Computed values

DFT (r2SCAN) gives rhombohedral Li₆SrRh in R3̄m a net magnetic moment μ of 0.00 Bohr magnetons per atom.
DFT (r2SCAN) predicts that cubic NaBa₂MnH₆ in Fm3̄m (remark: the magnetic order is undecided) has a net magnetic moment μ of 0.40 Bohr magnetons per atom.
DFT (r2SCAN) predicts that cubic LuPt₂ in Fd3̄m has a net magnetic moment μ of 0.00 Bohr magnetons per atom.
DFT (r2SCAN) gives ErB2C2 in P4/mbm (remark: 4f moments left out) a net magnetic moment μ of 0.00 Bohr magnetons per atom.
r2SCAN+rVV10 gives hexagonal Ba₃NbBi₅ in P6₃/mcm a net magnetic moment μ of 0.00 Bohr magnetons per atom.
r2SCAN+rVV10 gives hexagonal Nb₂CP in P6₃/mmc a net magnetic moment μ of 0.00 Bohr magnetons per atom.
hybrid DFT (HSE06) gives Pb2ThO4 in P4/mmm a net magnetic moment μ of 0.00 Bohr magnetons per atom.
r2SCAN+rVV10 predicts that monoclinic Pd₄AuBi₂ in C2/m has a net magnetic moment μ of 0.00 Bohr magnetons per atom.
r2SCAN+rVV10 predicts that tetragonal thorium tetrachloride in I4₁/a has a net magnetic moment μ of 0.00 Bohr magnetons per atom.
DFT (r2SCAN) gives orthorhombic ReAsTe in Pmn2₁ a net magnetic moment μ of 0.00 Bohr magnetons per atom.
DFT (r2SCAN) predicts that tetragonal TaMoN in P4/nmm has a net magnetic moment μ of 0.00 Bohr magnetons per atom.
r2SCAN+D4 predicts that monoclinic GaTeI in P2₁/c has a net magnetic moment μ of 0.00 Bohr magnetons per atom.
DFT (r2SCAN) gives Mg3Pt3Ge2Sb in Imm2 a net magnetic moment μ of 0.00 Bohr magnetons per atom.
r2SCAN+rVV10 predicts that monoclinic TiNb₄Sb₂Te₂ in C2/m has a net magnetic moment μ of 0.00 Bohr magnetons per atom.
hybrid DFT (HSE06) predicts that Ba2PtThO6 in Fm-3m has a net magnetic moment μ of 0.00 Bohr magnetons per atom.
DFT (r2SCAN) predicts that tetragonal LiMg₂Tl₅ in P4/mmm has a net magnetic moment μ of 0.00 Bohr magnetons per atom.
r2SCAN+rVV10 gives LiAuTe in P63mc a net magnetic moment μ of 0.00 Bohr magnetons per atom.
r2SCAN+rVV10 predicts that SrGa2Si in Cmcm has a net magnetic moment μ of 0.00 Bohr magnetons per atom.
r2SCAN+rVV10 gives triclinic NbS₂I₂ in P1̄ a net magnetic moment μ of 0.00 Bohr magnetons per atom.
DFT (r2SCAN) gives Ag2CdI4 in I-4 a net magnetic moment μ of 0.00 Bohr magnetons per atom.
DFT (r2SCAN) predicts that CaYPd2 in Fm-3m has a net magnetic moment μ of 0.00 Bohr magnetons per atom.
DFT (r2SCAN) gives RhPd4GaPb2 in I4/mcm a net magnetic moment μ of 0.00 Bohr magnetons per atom.
optB88-vdW predicts that tetragonal KRhGe in P4/nmm has a net magnetic moment μ of 0.00 Bohr magnetons per atom.
DFT (r2SCAN) gives Li3Ge4Cl11 in P-1 a net magnetic moment μ of 0.00 Bohr magnetons per atom.